Q: What does MACE-MPA-0 (machine-learned potential) give for hexagonal ThIrZn (P-62m)?
A: The mean atomic volume is 20.5 Å³ per atom.

Task: estimate the rev-vdW-DF2 result for rhombohedral ZnGa2S4 (R-3m).
Answer: calculated energy band gap 0.90 eV

Task: estimate the HSE06@PBE result for HfSn2GeO8 (Cmm2).
Answer: calculated energy band gap 3.64 eV

Task: estimate the optB86b-vdW result for tetragonal ordered CdS0.4Se0.6 (I-4m2).
Answer: enthalpy of formation -0.61 eV atom⁻¹